CsLiSeO4 (space group F-43m); v2-sregTM; m_e* 0.60 m_e
BeSr3N2O (space group P4/mmm); BLYP; m_e* 0.30 m_e
Mg2Cd2S3Se (space group Pmm2); PBEsol; m_e* 0.18 m_e
GaBr2I (space group C2/m); r²SCAN+rVV10; m_e* 0.49 m_e
Al6GaP4As3 (space group R3m); LDA; m_e* 0.32 m_e
bismuth niobate (space group Cmc2_1); r2SCAN (remark: doubtful); m_e* 1.02 m_e
RbNaTeI6 (space group P312); PBEsol (remark: doubtful: two programs disagree under PBEsol); m_e* 1.33 m_e
indium aluminum arsenide In2Al5As7 (space group I-4m2); rMS-RPBEl; m_e* 0.16 m_e